orthorhombic Sr5P4 [Cmce] was studied in HSE, where its calculated least direct gap equals 1.88 eV. Within HSE, orthorhombic K2Pb2TeSe2 [Fdd2] is found to have a calculated least direct gap of 2.27 eV. SiBr2F2 [Fdd2] was studied in HSE, where its calculated least direct gap equals 6.27 eV. Within HSE, orthorhombic KTaS3 [Cmc2_1] is found to have a calculated least direct gap of 1.79 eV and a density of 3.63 g/cm³.